Computed values

Compound  Space group  Case  Theory  Remark  Result
Si(100)-(2×1), with one Cl on each dimer atom  -  one impact of a neutral 35 eV Ar atom, incident along the normal, on a line that passes 1.91 Å from Si 1.2 Å below the top and 0.14 Å from Si 2.5 Å below the top, slab at 0 K, depths below the host's highest atom, negative above it  r2SCAN molecular dynamics  one trajectory, not a mean  potential energy change at 31.4 fs 1.27 eV; potential energy change at 36.5 fs 3.61 eV; potential energy change at 48.7 fs 18.18 eV; potential energy change at 89.1 fs 17.79 eV; potential energy change at 254.7 fs 15.34 eV; potential energy change at 380.7 fs 14.62 eV
O-vacancy defect in low-density a-InGaZnO₄ (4.75 g cm⁻³)  -  168-atom sample no. 7, Fermi level at the conduction band minimum, against ½O2  DFT (r2SCAN)  a learned potential made the glass; not checked against measurements  sum of the lowest formation energy and the long-range migration barrier, charge +2 3.97 eV
the reaction cyclo[CH2CH2CHCHCH]* → CpH* + H* on Ru(0001)  -  -  r2SCAN+rVV10//rev-vdW-DF2  the same calculation in rev-vdW-DF2 missed its lab check  reaction barrier measured from the adsorbed reactant 0.32 eV
non-crystalline In–Ga–Zn oxide with [In]:[Ga]:[Zn] = 1:2:1  -  In atom (bonded to 5 O; to 6 O without the defect; 3.94 Å from the defect) at an O vacancy holding one H (charge -1; as H on metal; the missing O was bonded to 1 In, 2 Ga and 1 Zn; nearest metals Zn at 1.8 Å, In at 2.2 Å, Ga at 2.4 Å, Ga at 3.1 Å and Zn at 3.4 Å)  DFT (r2SCAN)  not checked against measurements; a learned potential made the glass; it may ionize in a larger cell; metals trap two of the electrons, and in HSE06 such forms are almost never as stable as charge +1; without the cell's charged background, about 0.2 eV higher per unit of positive charge; with the core hole its sign may differ  initial-state chemical shift of the In 1s binding energy from its mean in the defect-free film 0.18 eV; initial-state In 1s core-level binding energy shift relative to the same atom in the defect-free structure 0.28 eV
(101) surface of α-cristobalite SiO₂ with a single-silanol density of 4.9 nm⁻²  -  C atom (in C9H24HfN3; bonded to 3 H and N; one of 3 alike) of the adsorbed product of the step O-H* + Hf(NEtMe)4 → O-Hf(NEtMe)3* + HNEtMe, coverage 0.61 per nm²  HSE06 ΔSCF on r2SCAN+rVV10 geometries  not checked against measurements; the product may have lower forms  C 1s BE shift with respect to C attached to 3 H and one N in gas-phase tetrakis(ethylmethylamino)hafnium -0.18 eV
the W adatom on bcc W(211)  -  in a larger cell of 165 sites, ideal cut  RPBE  the same calculation in r2SCAN missed its lab check  migration barrier along [-111] 0.83 eV; barrier height for migration crosswise to [-111] 1.75 eV
GaN(0001)–Al₂SiO₅ interface structure  -  Al atom (bonded to 5 O at 1.72 to 2.21 Å; 1.9 Å into the amorphous Al2SiO5 from the interface at the Ga face (0001) of GaN) in a stack  PBEsol ΔSCF on HSE06 geometries  atoms' shifts narrowly missed their lab check; one small model of the interface; the frozen core made Al's shifts 12% off in test molecules  Al 2p BE shift (reference: mean peak position inside the amorphous Al₂SiO₅ film) -0.45 eV; Al 2p binding energy shift without final-state screening, measured from the average line inside the amorphous Al₂SiO₅ -0.27 eV; screening contribution to the Al 2p binding energy shift relative to the average in the amorphous Al₂SiO₅ interior -0.18 eV
a-InZnO (In:Zn = 5:1)  -  O atom (bonded to 3 In and 1 Zn; 3.25 Å from the defect) at an O vacancy (charge +2; the missing O was bonded to 4 In and 1 Zn; nearest metals Zn at 2.2 Å, In at 2.5 Å, In at 2.6 Å, In at 2.7 Å and In at 2.8 Å)  DFT (r2SCAN)  such values missed their lab check; a learned potential made the glass  NQCC C_Q for ¹⁷O -1.75 MHz; η (EFG) 0.86
surface step NH₃* + O* → NH₂* + OH* on an Mo(110) slab carrying 8.0 preadsorbed O atoms per nm²  -  1.12 nm² cell  r2SCAN+rVV10//rev-vdW-DF2  the same calculation in rev-vdW-DF2 missed its lab check on clean surfaces' barriers  ETS − EIS, with the reactants adsorbed separately as the initial state 1.05 eV; Ea of the reverse step, with the products adsorbed apart as the reference 0.81 eV; change in transition-state energy from the clean surface, with both energies relative to the gas 0.54 eV
the gas-phase ion-pair formation e⁻ + SiHMeCl2 → SiHCl2⁻ + CH3⁺ + e⁻  -  -  PBE0-D3(BJ)//ωB97X-D3(BJ)  not checked against measurements  Eth (thermochemical, 0 K) 11.58 eV
Si at the coincidence interface of Ir(111) with Si-terminated 3C-SiC(111)  -  substituting on the most compressed Ir site, one solute atom per 0.77 nm², matched at 4:3 surface cells, rotated by 30°, SiC strained by 1.9% and 1.9%  DFT (r2SCAN)  not checked against measurements; an idealized interface, with no sites tried inside the SiC  segregation energy relative to a substitutional site in bulk Ir (negative = favorable segregation) -0.08 eV
a parallel bilayer of H-MoTe2 midway between AbA BcB and AbA CaC stacking  -  at -1% biaxial strain, sites lettered from the bottom, anions in capitals  r2SCAN+rVV10  not checked against measurements  ΔE relative to AbA BcB stacking 17.41 meV per unit cell; vertical distance between the nearest atomic planes of adjacent layers 3.722 Å
reaction Rh(C2H4)2(acac)(g) + 47/2 H2O2(g) → Rh(s) + 9 CO2(g) + 31 H2O(g)  -  acac: acetylacetonate  ωB97M(2) with measured sublimation enthalpies  the same calculation in ωB97M-V missed its lab check  enthalpy change of the reaction at 298 K -78.67 eV
gaseous CaF2  -  name: calcium difluoride  ωB97M-V//ωB97X-D3(BJ)  not checked against measurements  vertical ionization potential 11.96 eV; adiabatic ionization energy 10.89 eV; electron affinity at the fixed neutral geometry 0.43 eV; EA_ad 0.61 eV; vertical detachment energy of the anion 0.77 eV
O/Cu(111) with 18.2 O atoms nm⁻² adsorbed on the originally clean surface  -  removal of one surface atom as CuO(g), 0.66 nm² cell  r2SCAN+rVV10  not checked against measurements; a rebuilt layer, which a real surface needn't reach; an upper bound; r2SCAN+rVV10's magnetism here may be an artefact  removal energy at the easiest site found, with any ligands taken from the surface 6.15 eV
non-crystalline In–Ga–Zn oxide with [In]:[Ga]:[Zn] = 1:3:2  -  O atom (neighbours Zn at 1.94 Å (which has 4 O), In at 2.07 Å (5 O), Zn at 2.07 Å (5 O), In at 2.12 Å (5 O); 2.98 Å from the defect) at an O vacancy (charge +1; the missing O was bonded to 1 In and 2 Zn; nearest metals In at 2.0 Å, Zn at 2.0 Å, Zn at 2.5 Å, In at 3.4 Å and In at 3.4 Å)  LAK on r2SCAN geometries  a learned potential made the glass; this form is never the stable one in HSE06  l = 0 component of the spin population in the atom's PAW augmentation sphere 0.006 electrons; l = 1 projected spin population in the atom's PAW augmentation sphere 0.054 electrons
amorphous Si₃N₄ film surface with NH₂ and NH site densities of 4.3 and 4.3 nm⁻², respectively  -  reaction N-H* + HfCl4 → N-HfCl3* + HCl at a full inhibitor layer of butylamine (bound by BuNH2 → C4H11N*; 1.7 per nm²), less one molecule per cell,, 1.16 nm² cell, gas at 10 Pa  transition-state theory on optB88-vdW//r2SCAN+rVV10  not checked against measurements; from a constrained structure, not a true saddle; its edge-sharing tetrahedra may be unusually reactive; one patch of a glass that a learned potential made; the products lie above the transition state; the slab has a lower form; with estimated vibrations  Arrhenius parameter Ea for the rate constant from the adsorbed state at 250 °C 1.04 eV; decadic logarithm of the rate coefficient in s⁻¹ for reaction out of the adsorbed state at 250 °C 3.1; log10 of the reactive sticking probability at 250 °C 0.0
clean Si(001) 2×1  -  reaction BH3(g) → BH2* + H* (dissociative adsorption; BH2 goes to the As atom and H to the Si atom) at the two atoms of one dimer (bare Si and bare As), 2.36 nm² cell  r2SCAN+rVV10  the adsorbed state is at another site  zero-point vibrational contribution to ΔE_ads in the pre-reaction state 0.09 eV
the gas-phase dissociation Ge(OH)2 → Ge(OH) + OH  -  -  ωB97M-V//ωB97X-D3(BJ)  not checked against measurements  bond dissociation energy D_0 4.52 eV
isolated neutral Zn–I atom pair  -  lowest electronic state found  scalar-relativistic r2SCAN  -  energy of the highest occupied orbital at an internuclear distance of 0.7 Å -2.17 eV; energy of the highest occupied orbital at an internuclear distance of 0.8 Å -2.00 eV; energy of the highest occupied orbital at an internuclear distance of 0.9 Å -2.24 eV; energy of the highest occupied orbital at an internuclear distance of 1 Å -2.60 eV; energy of the highest occupied orbital at an internuclear distance of 1.1 Å -3.00 eV; energy of the highest occupied orbital at an internuclear distance of 1.2 Å -3.38 eV
Yb-doped wurtzite AlN with Yb on 33.3% of cation sites  -  stress-free, one quasi-random Al32Yb16N48 cell, uniform polarization reversal through the layered hexagonal structure  r2SCAN+rVV10  not checked against measurements  transition-state energy for polarization switching, relative to the initial polar state 179.6 meV per formula unit; ΔE between final and initial polarization states, E_final − E_initial, with dopants kept on their original sites 1.8 meV per formula unit; ½ΔP on switching, c-axis component 107.7 μC/cm²
tantalum heminitride  P-31m  Co diffusion via vacancies, on Ta's site, paired with a vacancy of Ta, rich limits set by the pure elements or spontaneous vacancies, ignoring other compounds  RPBE on r2SCAN geometries  the same calculation in r2SCAN missed its lab check; a lower path may be missing; diffusion in real samples may be far faster  Q with thermal equilibrium vacancies (Ta-rich limit) 4.85 eV; Q with thermal equilibrium vacancies (N-rich limit) 3.68 eV
the reaction Ti(CH3CH(CH3)O)4(NH3)* → Ti(CH3CH(CH3)O)4(NH2)* + H* on N/Ti-terminated TiN(100)  -  -  harmonic transition-state theory on r2SCAN+rVV10//rev-vdW-DF2  the same calculation in rev-vdW-DF2 missed its lab check on barriers; the barrier may be too low, as DFT didn't follow the whole path  log10(k1/s⁻¹), forward step, T = 200 °C -11.0; log10(k1/s⁻¹), forward step, T = 300 °C -6.7; log10(k1/s⁻¹), forward step, T = 400 °C -3.7; 300 °C reverse rate constant per site at unit coverages, log10(k/s⁻¹) -10.0
the gas-phase reaction MgI → Mg + I  -  -  PBE0-D3(BJ)  not checked against measurements  bond dissociation energy at 298 K (as an enthalpy) 198.7 kJ mol⁻¹; ΔS of reaction at T = 298 K and p = 1 bar 76 J/(mol K)
polar orthorhombic (space group No. 29) Hf₀.₅Zr₀.₅O₂ co-substituted with Gd (3.12% of cation sites) and Sc (3.12% of cation sites) plus compensating O-site vacancies (1.56% of O sites)  -  stress-free, one quasi-random Hf15Zr15GdScO63 cell, uniform polarization reversal with oxygen crossing the cation planes, through Pbcm  DFT (LDA)  not checked against measurements  transition-state energy for polarization switching, relative to the initial polar state 147.4 meV per formula unit; ΔE between final and initial polarization states, E_final − E_initial, with dopants kept on their original sites -0.9 meV per formula unit; ½ΔP on switching, c-axis component 66.9 μC/cm²
gaseous Ru(allyl)Br  -  name: (allyl)bromoruthenium  ωB97M-V without VV10//ωB97X-D3(BJ)  -  dipole moment 4.92 D
AlN(10-10) + 19.4 F/nm² (adsorbed on the bare surface)  -  reaction F(g) → F(surface), 0.93 nm² cell  HSE06//r2SCAN+rVV10  not checked against measurements; a rebuilt layer, which a real surface needn't reach  mean differential reaction energy over the range from zero to this coverage -4.52 eV
one Na adatom on 2% biaxially tensile-strained free-standing monolayer 1H-MoS₂ with two S vacancies, one on each face, as near as they can be  -  where it lands  r2SCAN+rVV10  -  net Bader charge of Na 0.89 e; Hirshfeld-partitioned spin magnetization on Na 0.00 μB; total magnetization 1 μB; nearest-neighbor Na–Mo distance 3.28 Å
Hf₂Cd  I4/mmm  r2SCAN structure  PBEsol + Boltzmann transport with a constant mean free path  the same calculation in r2SCAN missed its lab check  Hall carrier density at 295 K from the absolute value of the average Hall coefficient 1.37 ×10²² cm⁻³; Hall-effect mobility at 295 K per nm of carrier mean free path 2.86 cm2/V·s
gas-phase dissociative electron attachment e⁻ + ZnEt2(thf) → ZnEt(thf) + C2H5⁻  -  thf: tetrahydrofuran  ωB97M-V//ωB97X-D3(BJ)  not checked against measurements  Eth (thermochemical, 0 K) 3.19 eV
product-side complex on the gas-phase ligand-exchange pathway from TaF₅ + AlCl₃ to TaClF₄ + AlCl₂F  -  singlet  PW6B95-D3(BJ)//ωB97X-D3(BJ)  not checked against measurements  ΔH_298 with respect to the isolated reactants -143.5 kJ mol⁻¹
rhodium monosilicide  Pnma  substitutional Al impurity at the Si site  r2SCAN + defect scattering theory  not checked against measurements; only the initial slope, as a whole at.% may add far less  Δρ0,avg/c in the dilute limit 23.7 μΩ cm per at.%; specific residual resistivity along the a axis (dilute limit) 51.8 μΩ cm per at.%; b-axis residual resistivity per atomic percent in the dilute limit 4.64 μΩ cm per at.%; specific residual resistivity along the c axis (dilute limit) 14.8 μΩ cm per at.%